DFT results

crystal & symmetry & theory & bulk elastic modulus [GPa] \\
\hline
Se$_2$Te$_4$Zr$_3$ & No. 164 & rVV10 & 31 \\
Ca$_3$F$_3$N & No. 221 & r²SCAN & 82 \\
In3GaSe2S2 & R3m & HSE06+D3(BJ) & 35 \\
TiNiCuZn & F-43m & GGA-PBEsol & 164 \\